Zr3O3N2 (Cmcm, orthorhombic) / G0W0@r²SCAN / theoretical excess of the least direct gap over the band gap by G0W0, before the exciton 0.18 eV
KNaCa3Co8Ge8 (I4mm, tetragonal) / r²SCAN+rVV10 / formation energy -0.3 eV per atom
Rb4Y11ScHf8O36 (R-3m, rhombohedral) / r²SCAN+rVV10 / magnetic moment 0.0 μB per atom
Ba2SrIn2Se6 (C2/m) / r²SCAN+rVV10 / formation energy -1.6 eV per atom
Al3F11 (C2/c), (130) surface / r2SCAN (remark: may be polar) / surface energy 1.0 J/m²
chalcopyrite InAlAs2 (I-42d) / HSE06 / theoretical band gap 1.6 eV
ordered Gd2In0.5Al1.5TaO8 (P21, monoclinic) / r²SCAN+rVV10 / formation energy -3.4 eV per atom
MgNiMn2O6 (R-3) / r²SCAN+U / formation energy -2.0 eV per atom